According to r2SCAN+rVV10, trigonal CdPtCl6 (cadmium platinum chloride) (#163) has an electron effective mass mn* (density of states) of 12 m_e, an effective density of states in the conduction band at 300 K of 1.1e+21 cm^-3, a spacing of the two lowest CBs of 0.00 eV, an effective hole mass of 3.1 m_e, a valence-band density-of-states effective mass of 9.1 m_e and an effective density of states at the valence band edge at 300 K of 6.9e+20 cm^-3.
At the r2SCAN level, alpha-PrB3O6 shows an electron effective mass mn* (density of states) of 5.3 m_e, an effective density of states in the conduction band at 300 K of 3e+20 cm^-3, a spacing of the two lowest CBs of 0.29 eV, an effective hole mass of 2.5 m_e, a valence-band density-of-states effective mass of 4.2 m_e and an effective density of states at the valence band edge at 300 K of 2.2e+20 cm^-3.
At the r2SCAN+U+rVV10 level, HgInVCl6 (C2) shows an electron effective mass mn* (density of states) of 9.6 m_e, an effective density of states in the conduction band at 300 K of 7.5e+20 cm^-3, an E(next same-spin CB) − E(lowest CB) of 1.21 eV, an effective hole mass of 2.9 m_e, a valence-band density-of-states effective mass of 4.1 m_e and an effective density of states at the valence band edge at 300 K of 2e+20 cm^-3.
At the r2SCAN level, 2H-AgGaO2 (P63/mmc) shows an electron effective mass mn* (density of states) of 0.37 m_e, an effective density of states in the conduction band at 300 K of 5.7e+18 cm^-3, a spacing of the two lowest CBs of 1.80 eV, an effective hole mass of 1.7 m_e, a valence-band density-of-states effective mass of 7.7 m_e and an effective density of states at the valence band edge at 300 K of 5.4e+20 cm^-3.
At the r2SCAN+rVV10 level, monoclinic Cs3CePu2Se6 (cesium cerium plutonium selenide) (#12) shows an electron effective mass mn* (density of states) of 9.4 m_e, an effective density of states in the conduction band at 300 K of 7.2e+20 cm^-3, an E(next same-spin CB) − E(lowest CB) of 0.01 eV, an absolute energy difference between the majority- and minority-spin conduction band edges of 0.75 eV, a valence-band density-of-states effective mass of 17 m_e and an effective density of states at the valence band edge at 300 K of 1.8e+21 cm^-3.
At the r2SCAN level, monoclinic CrCm2O6 (#15) shows an electron effective mass mn* (density of states) of 5.9 m_e, an effective density of states in the conduction band at 300 K of 3.6e+20 cm^-3, an E(next same-spin CB) − E(lowest CB) of 0.00 eV, an effective hole mass of 5.4 m_e, a valence-band density-of-states effective mass of 6.3 m_e and an effective density of states at the valence band edge at 300 K of 4e+20 cm^-3.
At the r2SCAN+U level, monoclinic Bi2NiTcO6 (bismuth nickel technetium oxide) (#14) shows an electron effective mass mn* (density of states) of 0.48 m_e, an effective density of states in the conduction band at 300 K of 8.3e+18 cm^-3, an E(next same-spin CB) − E(lowest CB) of 0.13 eV, an absolute energy difference between the majority- and minority-spin conduction band edges of 0.73 eV, an effective hole mass of 1.9 m_e and a valence-band density-of-states effective mass of 2.4 m_e.
According to r2SCAN, brannerite PuTi2O6 has an electron effective mass mn* (density of states) of 9.7 m_e, an effective density of states in the conduction band at 300 K of 7.6e+20 cm^-3, an E(next same-spin CB) − E(lowest CB) of 0.05 eV, an absolute energy difference between the majority- and minority-spin conduction band edges of 0.84 eV, an effective hole mass of 1.9 m_e and a valence-band density-of-states effective mass of 2.2 m_e.
According to r2SCAN+U, monoclinic RbLaMnWO6 (#4) has an electron effective mass mn* (density of states) of 3.1 m_e, an effective density of states in the conduction band at 300 K of 1.4e+20 cm^-3, an E(next same-spin CB) − E(lowest CB) of 0.08 eV, an effective hole mass of 7.4 m_e, a valence-band density-of-states effective mass of 11 m_e and an effective density of states at the valence band edge at 300 K of 8.8e+20 cm^-3.
At the r2SCAN+U level, Mn3(BO3)2 (Pnnm) shows an electron effective mass mn* (density of states) of 0.48 m_e, an effective density of states in the conduction band at 300 K of 8.3e+18 cm^-3, an E(next same-spin CB) − E(lowest CB) of 0.88 eV, an effective hole mass of 7.0 m_e, a valence-band density-of-states effective mass of 12 m_e and an effective density of states at the valence band edge at 300 K of 1.1e+21 cm^-3.
At the r2SCAN level, cubic Fr2KInF6 (francium potassium indium fluoride) (#225) shows an electron effective mass mn* (density of states) of 0.46 m_e, an effective density of states in the conduction band at 300 K of 7.9e+18 cm^-3, a spacing of the two lowest CBs of 2.67 eV, an effective hole mass of 6.4 m_e, a valence-band density-of-states effective mass of 26 m_e and an effective density of states at the valence band edge at 300 K of 3.3e+21 cm^-3.
At the r2SCAN level, Na2UO4 (Pbca) shows an electron effective mass mn* (density of states) of 36 m_e, an effective density of states in the conduction band at 300 K of 5.3e+21 cm^-3, a spacing of the two lowest CBs of 0.00 eV, an effective hole mass of 3.4 m_e, a valence-band density-of-states effective mass of 5.0 m_e and an effective density of states at the valence band edge at 300 K of 2.8e+20 cm^-3.
At the r2SCAN level, triclinic Tl2Se2O5 (#1) shows an electron effective mass mn* (density of states) of 1.5 m_e, an effective density of states in the conduction band at 300 K of 4.6e+19 cm^-3, a spacing of the two lowest CBs of 0.35 eV, an effective hole mass of 3.3 m_e, a valence-band density-of-states effective mass of 5.3 m_e and an effective density of states at the valence band edge at 300 K of 3.1e+20 cm^-3.
At the r2SCAN level, trigonal SmGdO2Se (#156) shows an electron effective mass mn* (density of states) of 1.2 m_e, an effective density of states in the conduction band at 300 K of 3.3e+19 cm^-3, an E(next same-spin CB) − E(lowest CB) of 0.44 eV, an effective hole mass of 0.86 m_e, a valence-band density-of-states effective mass of 2.0 m_e and an effective density of states at the valence band edge at 300 K of 7.2e+19 cm^-3.
According to r2SCAN, rhombohedral Ce2H4S (#166) has an electron effective mass mn* (density of states) of 6.9 m_e, an effective density of states in the conduction band at 300 K of 4.5e+20 cm^-3, an E(next same-spin CB) − E(lowest CB) of 0.03 eV, an absolute energy difference between the majority- and minority-spin conduction band edges of 0.34 eV, an effective hole mass of 9.6 m_e and a valence-band density-of-states effective mass of 6.2 m_e.
At the r2SCAN+rVV10 level, BaCd2As2S6 (Cmce) shows an electron effective mass mn* (density of states) of 0.42 m_e, an effective density of states in the conduction band at 300 K of 6.7e+18 cm^-3, a spacing of the two lowest CBs of 0.16 eV, an effective hole mass of 1.3 m_e, a valence-band density-of-states effective mass of 2.0 m_e and an effective density of states at the valence band edge at 300 K of 7e+19 cm^-3.
At the r2SCAN+rVV10 level, PdGeTe3 (C2/m) shows an electron effective mass mn* (density of states) of 0.49 m_e, an effective density of states in the conduction band at 300 K of 8.7e+18 cm^-3, a spacing of the two lowest CBs of 0.97 eV, an effective hole mass of 0.85 m_e, a valence-band density-of-states effective mass of 1.3 m_e and an effective density of states at the valence band edge at 300 K of 3.9e+19 cm^-3.
At the r2SCAN level, spinel Li2ZnCl4 shows an electron effective mass mn* (density of states) of 0.43 m_e, an effective density of states in the conduction band at 300 K of 7.2e+18 cm^-3, a spacing of the two lowest CBs of 0.15 eV, an effective hole mass of 2.0 m_e, a valence-band density-of-states effective mass of 9.0 m_e and an effective density of states at the valence band edge at 300 K of 6.8e+20 cm^-3.
According to r2SCAN+rVV10, orthorhombic AgC6F5 (#63) has an electron effective mass mn* (density of states) of 5.4 m_e, an effective density of states in the conduction band at 300 K of 3.2e+20 cm^-3, a spacing of the two lowest CBs of 0.00 eV, an effective hole mass of 1.0 m_e, a valence-band density-of-states effective mass of 1.5 m_e and an effective density of states at the valence band edge at 300 K of 4.8e+19 cm^-3.
At the r2SCAN level, monoclinic MgMn2S4 (magnesium manganese sulfide) (#10) shows an electron effective mass mn* (density of states) of 6.8 m_e, an effective density of states in the conduction band at 300 K of 4.4e+20 cm^-3, an E(next same-spin CB) − E(lowest CB) of 0.44 eV, an effective hole mass of 1.2 m_e, a valence-band density-of-states effective mass of 3.8 m_e and an effective density of states at the valence band edge at 300 K of 1.9e+20 cm^-3.
According to r2SCAN+rVV10, tetragonal Rb2PtI4 (rubidium platinum iodide) (#139) has an electron effective mass mn* (density of states) of 2.0 m_e, an effective density of states in the conduction band at 300 K of 7e+19 cm^-3, a spacing of the two lowest CBs of 3.16 eV, an effective hole mass of 2.6 m_e, a valence-band density-of-states effective mass of 4.4 m_e and an effective density of states at the valence band edge at 300 K of 2.3e+20 cm^-3.
At the r2SCAN level, tetragonal KNa2IrO4 (potassium sodium iridium oxide) (#82) shows an electron effective mass mn* (density of states) of 0.96 m_e, an effective density of states in the conduction band at 300 K of 2.4e+19 cm^-3, an E(next same-spin CB) − E(lowest CB) of 4.40 eV, an absolute energy difference between the majority- and minority-spin conduction band edges of 0.47 eV, an effective hole mass of 13 m_e and a valence-band density-of-states effective mass of 11 m_e.
At the r2SCAN level, Li6CuO4 (P42/nmc) shows an electron effective mass mn* (density of states) of 8.4 m_e, an effective density of states in the conduction band at 300 K of 6.1e+20 cm^-3, an E(next same-spin CB) − E(lowest CB) of 0.00 eV, an absolute energy difference between the majority- and minority-spin conduction band edges of 2.74 eV, an effective hole mass of 3.8 m_e and a valence-band density-of-states effective mass of 13 m_e.
According to r2SCAN, monoclinic NaEuP4O12 (#14) has an electron effective mass mn* (density of states) of 14 m_e, an effective density of states in the conduction band at 300 K of 1.3e+21 cm^-3, an E(next same-spin CB) − E(lowest CB) of 0.00 eV, an absolute energy difference between the majority- and minority-spin conduction band edges of 3.82 eV, a valence-band density-of-states effective mass of 17 m_e and an effective density of states at the valence band edge at 300 K of 1.8e+21 cm^-3.